Simulation summary

Q: What does harmonic transition-state theory on RPBE//rev-vdW-DF2 give for the reaction CCH2CH2C* + O* → CCH2CHC* + OH* on Ru(0001)?
A: The common logarithm of the rate constant of the forward reaction in s⁻¹ per site, at 200 °C and unit coverages is -3.7, the common logarithm of the rate constant of the forward reaction in s⁻¹ per site, at 300 °C and unit coverages is -0.9, the common logarithm of the rate constant of the forward reaction in s⁻¹ per site, at 400 °C and unit coverages is 1.2 and the common logarithm of the rate constant of the back reaction in s⁻¹ per site, at 300 °C and unit coverages is 4.4.